First-principles data

- missing oxygen atom in amorphous In-Zn oxide with an In-to-Zn atomic ratio of 1:3, mean over samples: HISS + transition-state theory with r2SCAN prefactors (remark: a learned potential made the glass; not checked against measurements) activation energy of the defect diffusion coefficient, charge +2, 100–400 °C 1.53 eV